DFT results

DFT (PBEsol) gives Al<sub>3</sub>CuAg<sub>2</sub>W<sub>2</sub> (space group No. 99) (remark: doubtful: the average over energy may be far from the value at the Fermi level itself, and can even change the other way) a density of states within about 0.4 eV of the Fermi level of 0.601 states/eV per atom.
SevenNet-l3i5 (machine-learned potential) predicts that U2SOTe2 (space group P-4m2) (1 + 1 superlattice) has a volume of 22.2 Å³ per atom.